First-principles data

Q: What does r2SCAN give for the (011) surface of LiHf2ZrRu2Ir3Al2Si [Imm2] (remark: may be polar)?
A: The E_surf is 2.2 J/m2.

Task: estimate the r2SCAN result for a (0001) slab of hexagonal Zr3GeC2 [P6_3/mmc, No. 194].
Answer: E_surf 2.2 J/m2

Q: What does r²SCAN+rVV10 give for a (100) slab of cubic Ba4BiSe3 (barium bismuth selenide) [Pm-3m, No. 221]?
A: The E_surf is 0.4 J/m2.

Q: What does r2SCAN give for a (20-21) slab of trigonal Rh3Pt8Ge (rhodium platinum germanide) [P-3m1, No. 164]?
A: The E_surf is 1.7 J/m2.

Q: What does r2SCAN give for the (112) surface of Ba2YCu3O7 [Pmmm]?
A: The E_surf is 1.0 J/m2.

Task: estimate the PBEsol result for a (331) slab of cubic Li2NiGa intermetallic [F-43m, No. 216] (treated as non-magnetic).
Answer: E_surf 1.1 J/m2

Task: estimate the r2SCAN result for the (001) surface of BaLu2O4 [Pnma].
Answer: E_surf 1.0 J/m2

Q: What does r2SCAN give for a (131) slab of orthorhombic W3FeB3 (tungsten iron boride) [Cmcm, No. 63]?
A: The E_surf is 3.2 J/m2.

Q: What does r2SCAN give for a (010) slab of monoclinic AgSi2P3 [Cc, No. 9]?
A: The E_surf is 0.8 J/m2.

Q: What does r2SCAN give for a (103) slab of tetragonal Re2Al intermetallic [I4/mmm, No. 139]?
A: The E_surf is 2.9 J/m2.

Task: estimate the r²SCAN+rVV10 result for a (11-1) slab of triclinic Y4C4Te [P-1, No. 2].
Answer: E_surf 0.8 J/m2

Q: What does r2SCAN give for a (110) slab of orthorhombic Y2Ni4Ga3 intermetallic [Cmce, No. 64] (treated as non-magnetic)?
A: The E_surf is 1.4 J/m2.

Task: estimate the r2SCAN result for a (10-10) slab of trigonal Li7GaNb8O16 (lithium gallium niobium oxide) [P-3m1, No. 164] (remark: may be polar).
Answer: E_surf 1.6 J/m2

Task: estimate the r2SCAN result for a (111) slab of monoclinic Hf2TiWC4 (hafnium titanium tungsten carbide) [P2/m, No. 10].
Answer: E_surf 1.6 J/m2

Q: What does r2SCAN give for a (111) slab of cubic Sc3InO6 (scandium indium oxide) [Ia-3, No. 206]?
A: The E_surf is 1.1 J/m2.

Task: estimate the r2SCAN result for a (01-18) slab of rhombohedral Ta2WC3 (tantalum tungsten carbide) [R-3m, No. 166].
Answer: E_surf 3.0 J/m2

Q: What does r2SCAN give for a (10-10) slab of trigonal ordered BeSe0.375S0.625 [P3m1, No. 156]?
A: The E_surf is 0.5 J/m2.

Q: What does r2SCAN give for a (310) slab of cubic Ra3Ba13O16 (radium barium oxide) [Im-3m, No. 229]?
A: The E_surf is 0.5 J/m2.

Q: What does r2SCAN give for a (310) slab of cubic La3GaO (lanthanum gallium oxide) [Pm-3m, No. 221]?
A: The E_surf is 0.9 J/m2.

Task: estimate the r2SCAN result for the (130) surface of Mn5Pt6Sb5 [I-4].
Answer: E_surf 1.1 J/m2

Q: What does r2SCAN give for a (11-20) slab of rhombohedral MnCo3NiAl5 intermetallic [R3m, No. 160]?
A: The E_surf is 1.9 J/m2.

Q: What does r2SCAN give for the (011) surface of LaThB4C2 [Pbam]?
A: The E_surf is 1.4 J/m2.

Task: estimate the r2SCAN result for a (211) slab of tetragonal Sc3WRu4 intermetallic [P4/mmm, No. 123].
Answer: E_surf 2.6 J/m2

Task: estimate the r²SCAN+rVV10 result for a (01-12) slab of trigonal CaMgS2 (calcium magnesium sulfide) [P3m1, No. 156].
Answer: E_surf 0.7 J/m2

Q: What does r2SCAN give for a (10-12) slab of hexagonal Ti2SnN (titanium tin nitride) [P6_3/mmc, No. 194]?
A: The E_surf is 1.4 J/m2.

Q: What does r2SCAN give for a (0001) slab of trigonal Ga2Mg3Te4O18 [P321, No. 150] (remark: may be polar)?
A: The E_surf is 1.1 J/m2.

Task: estimate the r2SCAN result for a (101) slab of tetragonal Ti2CoNiSb2 (titanium cobalt nickel antimonide) [P-4m2, No. 115] (treated as non-magnetic).
Answer: E_surf 1.5 J/m2

Task: estimate the r²SCAN+U result for a (010) slab of double perovskite TaFeCa2O6.
Answer: E_surf 1.4 J/m2

Q: What does r²SCAN+rVV10 give for a (012) slab of monoclinic HgIn2Te2 (mercury indium telluride) [P2_1/m, No. 11]?
A: The E_surf is 0.4 J/m2.

Task: estimate the r²SCAN+rVV10 result for a (01-15) slab of rhombohedral KNaBi2Te4 (potassium sodium bismuth telluride) [R-3m, No. 166].
Answer: E_surf 0.4 J/m2

Q: What does r2SCAN give for a (40-1) slab of monoclinic Pt2Ge5 (platinum germanide) [C2/c, No. 15] (remark: perhaps lowered by a distortion)?
A: The E_surf is 0.7 J/m2.

Q: What does r2SCAN give for the (312) surface of TaW7 [P4/mmm]?
A: The E_surf is 3.7 J/m2.